First-principles data

m-ZrO2, substitutional niobium on the zirconium site complexed with a fluorine interstitial, charge -1, spin 1/2, about C1 symmetry, nucleus: O with 1 Nb at 1.99 Å and 2 Zr at 2.07 to 2.08 Å, 1.99 Å from the atom with the most spin | DD-PBE0 on HSE06 geometries | isotropic part of the ¹⁷O hyperfine tensor: 3.77 MHz | axial component of the ¹⁷O hyperfine tensor, (A∥ − A_iso)/2: -3.87 MHz | eQV_zz/h at the ¹⁷O nucleus: 2.15 MHz | spin-up minus spin-down electron count in the atom's Voronoi cell: 0.034 electrons
bare (0001)-oriented cobalt surface, Si atom (bonded to H and 3 N) of intact adsorbed SiH(NMe2)3, surface coverage 1.19 nm⁻² | r²SCAN+rVV10 (remark: at best metastable, as a reacted form is lower) | d(Si–H): 1.60 Å | d(Si–N): 1.70 Å | height along the surface normal, measured from the adsorbate-free slab's topmost heavy atom: 3.2 Å